[DFT-r2SCAN] monoclinic Ni2LaB3 (C2/m), NSP calculation: mass density = 6.57 g/cm³, crystal binding energy relative to isolated atoms = 5.77 eV/atom, DOS at E_F = 0.438 per eV per atom
[DFT-r2SCAN] orthorhombic WCaSr2O6 (Imm2): mass density = 5.81 g/cm³, ΔE vs. competing phases = 67 meV atom⁻¹, crystal binding energy relative to isolated atoms = 6.06 eV/atom
[DFT-r2SCAN] orthorhombic Ag2Se (Cmcm): mass density = 8.48 g/cm³, ΔE vs. competing phases = 51 meV atom⁻¹, crystal binding energy relative to isolated atoms = 2.84 eV/atom, DOS at E_F = 0.10 per eV per atom; vs measured: Ag2Se (P212121): cohesive energy = 2.91 eV per atom (heats of formation); Ag2Se (orthorhombic, P212121): density = 8.2 g/cm³
[r2SCAN+rVV10] orthorhombic Ag2Cs2GeS4 (Fddd): mass density = 4.03 g/cm³, ΔE vs. competing phases = 100 meV atom⁻¹, crystal binding energy relative to isolated atoms = 3.42 eV/atom
[DFT-r2SCAN] rhombohedral SnInAu4Y2 (R-3m): mass density = 11.75 g/cm³, ΔE vs. competing phases = 38 meV atom⁻¹, crystal binding energy relative to isolated atoms = 4.19 eV/atom, DOS at E_F = 0.28 per eV per atom
[DFT-r2SCAN] cubic KSbO3 (I2_13): mass density = 4.59 g/cm³, ΔE vs. competing phases = 131 meV atom⁻¹, crystal binding energy relative to isolated atoms = 4.04 eV/atom
[DFT-r2SCAN] monoclinic ZrLi4S4 (C2/m): mass density = 2.37 g/cm³, ΔE vs. competing phases = 39 meV atom⁻¹, crystal binding energy relative to isolated atoms = 4.27 eV/atom
[DFT-r2SCAN] tetragonal Rh2EuH4 (I4_1/a): mass density = 8.39 g/cm³, crystal binding energy relative to isolated atoms = 3.62 eV/atom, DOS at E_F = 0.31 per eV per atom
[DFT-r2SCAN] orthorhombic Fe4Ba4O11 (Cmmm): mass density = 6.27 g/cm³, crystal binding energy relative to isolated atoms = 5.33 eV/atom
[DFT-r2SCAN] orthorhombic HoTlF4 (Cmcm): mass density = 6.20 g/cm³, ΔE vs. competing phases = 85 meV atom⁻¹
[DFT-r2SCAN] monoclinic Ag3F8 (C2/m): mass density = 4.29 g/cm³, ΔE vs. competing phases = 25 meV atom⁻¹, crystal binding energy relative to isolated atoms = 2.62 eV/atom
[DFT-r2SCAN] cubic AlSr2AsO6 (Fm-3m): mass density = 5.77 g/cm³, ΔE vs. competing phases = 119 meV atom⁻¹, crystal binding energy relative to isolated atoms = 5.39 eV/atom
[DFT-r2SCAN] trigonal Rh2CuLiTe4 (P-3m1): mass density = 7.74 g/cm³, ΔE vs. competing phases = 74 meV atom⁻¹, crystal binding energy relative to isolated atoms = 3.64 eV/atom, DOS at E_F = 0.36 per eV per atom
[DFT-r2SCAN] K3TaSnAs4 (P21): mass density = 3.97 g/cm³, ΔE vs. competing phases = 78 meV atom⁻¹, crystal binding energy relative to isolated atoms = 3.31 eV/atom
[r2SCAN+U] Fe2O3 (C2/m): mass density = 4.83 g/cm³, ΔE vs. competing phases = 66 meV atom⁻¹; vs measured: Fe2O3 (trigonal, R-3c): density = 5240 kg/m³ (293 K)
[DFT-r2SCAN] rhombohedral Co3Yb (R-3m): mass density = 10.15 g/cm³, ΔE vs. competing phases = -1 meV atom⁻¹, crystal binding energy relative to isolated atoms = 4.10 eV/atom, DOS at E_F = 1.02 per eV per atom
[DFT-PBE] monoclinic MnP2O6 (C2): mass density = 1.72 g/cm³, ΔE vs. competing phases = 28 meV atom⁻¹, crystal binding energy relative to isolated atoms = 5.26 eV/atom; vs measured: MnP2O6 (amorphous): density = 2.92 g/cm³ (melt-quenched glass)
[r2SCAN+U+rVV10] triclinic MoS2Cl3 (P-1): mass density = 3.25 g/cm³, ΔE vs. competing phases = 225 meV atom⁻¹
[DFT-PBEsol] Ti2Ta5Ga3C4 (P63/mmc): mass density = 11.17 g/cm³, DOS at E_F = 0.39 per eV per atom
[DFT-r2SCAN] CaMnIrO6 (Fdd2): mass density = 5.76 g/cm³, ΔE vs. competing phases = 30 meV atom⁻¹, crystal binding energy relative to isolated atoms = 5.04 eV/atom
[DFT-r2SCAN] orthorhombic ReCs3O5 (Cmcm): mass density = 5.66 g/cm³, ΔE vs. competing phases = -118 meV atom⁻¹, crystal binding energy relative to isolated atoms = 4.62 eV/atom
[DFT-r2SCAN] K4Pt3Ge5 (R3), no spin: mass density = 5.91 g/cm³, crystal binding energy relative to isolated atoms = 3.70 eV/atom, DOS at E_F = 0.31 per eV per atom
[DFT-r2SCAN] tetragonal VGdO4 (I4_1/amd): mass density = 5.48 g/cm³, ΔE vs. competing phases = -220 meV atom⁻¹, crystal binding energy relative to isolated atoms = 6.59 eV/atom; vs measured: density = 5.48 g/cm³ (zircon, single crystal)
[DFT-r2SCAN] cubic AlCuFe2 (F-43m): mass density = 6.89 g/cm³, ΔE vs. competing phases = 73 meV atom⁻¹, crystal binding energy relative to isolated atoms = 4.31 eV/atom, DOS at E_F = 0.47 per eV per atom
[r2SCAN+U] triclinic TiCrF6 (P-1): mass density = 3.55 g/cm³, ΔE vs. competing phases = -2 meV atom⁻¹
[DFT-r2SCAN] cubic Hg2Ca (Fd-3m), NSP calculation: mass density = 9.65 g/cm³, DOS at E_F = 0.44 per eV per atom
[DFT-r2SCAN] InAlS2 (I4/mcm): mass density = 3.75 g/cm³, crystal binding energy relative to isolated atoms = 3.98 eV/atom, DOS at E_F = 0.015 per eV per atom
[DFT-r2SCAN] tetragonal Mn3GeC (I4/mcm): mass density = 7.12 g/cm³, ΔE vs. competing phases = 24 meV atom⁻¹, crystal binding energy relative to isolated atoms = 4.35 eV/atom, DOS at E_F = 0.31 per eV per atom
[r2SCAN+rVV10] Pt2ThO4 (I41/a): mass density = 12.63 g/cm³, ΔE vs. competing phases = 114 meV atom⁻¹, crystal binding energy relative to isolated atoms = 6.30 eV/atom
[DFT-r2SCAN] tetragonal AlFe2B2 (P4/mbm): mass density = 6.05 g/cm³, ΔE vs. competing phases = 18 meV atom⁻¹, crystal binding energy relative to isolated atoms = 5.36 eV/atom, DOS at E_F = 0.10 per eV per atom
[DFT-r2SCAN] tetragonal CrTiAs (I4/mmm): mass density = 6.43 g/cm³, ΔE vs. competing phases = 80 meV atom⁻¹, crystal binding energy relative to isolated atoms = 4.31 eV/atom, DOS at E_F = 0.77 per eV per atom
[r2SCAN+rVV10] tetragonal Cd4KAs3 (P4/mmm): mass density = 5.73 g/cm³, ΔE vs. competing phases = 28 meV atom⁻¹, crystal binding energy relative to isolated atoms = 2.24 eV/atom